At the r²SCAN level, Pt₅AlP (101) (space group P4/mmm) (terminated by Pt over Pt and Pt) shows a workfunction of 4.9 eV.